Calculated properties

1. YAlN2 [P4/mmm]: MACE-MPA-0 (machine-learned potential) (remark: without LO-TO splitting) top zone-centre optical mode 568 cm-1
2. SnSi7 [Pmm2]: SevenNet-l3i5 (machine-learned potential) bulk modulus B$_0$ 74 GPa